HSE06@PBE run on monoclinic Al3Ga3P2As3Sb (Cm, No. 8) finished: theoretical band gap = 1.39 eV
GGA-PBEsol run on monoclinic Ge3Si (C2/m, No. 12), (100) face, H-passivated thin film, t = 6.5 Å finished: surface energy referenced to the bulk and molecular H2 = 0.304 J/m²
PET-OMat-S+D3(BJ) (machine-learned potential) run on rhombohedral Zn5S2Te3 (R3m, No. 160) finished: Hill shear modulus = 24.15 GPa, polycrystalline Young's modulus (Hill) = 63.16 GPa, single-crystal elastic constant C11 = 93.13 GPa, single-crystal elastic constant C12 = 37.21 GPa, single-crystal elastic constant C13 = 31.66 GPa, single-crystal elastic constant C33 = 105.9 GPa
GGA-PBE run on zinc-blende cadmium(II) selenide (F-43m, No. 216), (110) face, 11.0 Å thick film finished: theoretical smallest valence-to-conduction band gap at the same k-point = 1.202 eV [experiment: bulk CdSe (sphalerite, F-43m): band gap 1.7 eV (300 K, direct)]
GGA-PBE run on Fe2PtNi (Pmmm), (110) surface, 6.4 Å film finished: magnetization M = 1.72 μB/atom
GGA-PBE run on tetragonal dipotassium tetrachloroplatinate (P4/mmm, No. 123), Sb_Pt defect, dopant: Sb, 16.7% (remark: doubtful) finished: total spin moment ms of the cell = 1.013 Bohr magnetons, largest atomic spin magnetic moment = 0.325 Bohr magnetons
rSCAN run on hexagonal MgAl3B8 (P6/mmm, No. 191), Pb_Mg defect, on 1 of 4 sublattice sites (remark: doubtful: the k-mesh, or the interpolation on it, may be too coarse) finished: density of states N(E) averaged over approximately EF ± 0.4 eV = 0.118 states/eV per atom
PBE+D3 run on tetragonal MgCdSe2 (I-42d, No. 122), (110) face, 4.2 Å thick film finished: ionization energy = 6.05 eV
GGA-PBEsol run on hexagonal GaNbC2 (P63mc, No. 186), (10-10) face, 11.9 Å thick film finished: electron affinity = 3.12 eV
GGA-PBE run on In5AlN6 (P3m1), neutral In vacancy (site 1 of 5), 36-atom cell, from the pure elements (remark: doubtful: it includes the strain energy of another functional's geometry) finished: E_f = 5.94 eV
HSE06@PBE run on wurtzite zinc monoxide (P63mc, No. 186), (10-10) face, 11.4 Å thick film finished: theoretical smallest valence-to-conduction band gap at the same k-point = 2.499 eV [experiment: bulk ZnO (wurtzite, P63mc): band gap 3.37 eV (bulk)]
PET-OMat-S (machine-learned potential) run on Mg2CdO3 (P-3m1), (10-10) surface, 5.4 Å film finished: surface formation energy = 2.02 J/m²
SevenNet-l3i5 (machine-learned potential) run on monoclinic GeSiO4 (Pc, No. 7) finished: cell volume per atom = 15.8 Å^3/atom
WC run on trigonal Cu2ZrP2 (P-3m1, No. 164), (0001) face, 18.2 Å thick film finished: density of states N(E) averaged over approximately EF ± 0.2 eV = 0.166 states/eV per atom
GGA-PBEsol run on tetragonal SbSe3 (P4/mmm, No. 123), (100) face, 5.8 Å thick film finished: vacuum work function = 5.42 eV
PET-OMAD-S (machine-learned potential) run on orthorhombic YNbSi4 (Amm2, No. 38) (remark: without LO-TO splitting) finished: highest Γ-point phonon frequency = 445 cm⁻¹
GGA-PBEsol run on orthorhombic WMoSi4 (Cmmm, No. 65) (remark: without LO-TO splitting) finished: highest Γ-point phonon frequency = 446 cm⁻¹
PBE+D3(BJ) run on VSnS2Se2 (C2/m), sheet, 1 layer finished: cleavage energy Ecl = 0.41 J/m²
SevenNet-0 (machine-learned potential) run on hexagonal magnesium monosulfide (P63mc, No. 186), (10-10) face, 10.4 Å thick film finished: surface formation energy = 0.67 J/m²
r²SCAN run on tetragonal MgGa2GeN4 (I-4, No. 82), neutral Mg_Ge defect, supercell of 32 atoms (remark: doubtful) finished: total spin moment ms of the cell = 1.97 Bohr magnetons
GGA-PBE run on rhombohedral GaAlPSb (R3m, No. 160), (11-20) face, 8.2 Å thick film finished: ionization energy = 4.87 eV
GGA-PBE run on tetragonal NiZrP2 (P4/nmm, No. 129), (100) face, 5.4 Å thick film finished: density of states N(E) averaged over approximately EF ± 0.2 eV = 0.671 states/eV per atom
r²SCAN run on hexagonal chromium disilicide, (0001) face, 4.2 Å thick film (remark: doubtful: it includes the strain energy of another functional's geometry) finished: surface formation energy = 2.09 J/m²
LDA run on cubic PtHg4 (Im-3m, No. 229) finished: density of states N(E) averaged over approximately EF ± 0.4 eV = 0.051 states/eV per atom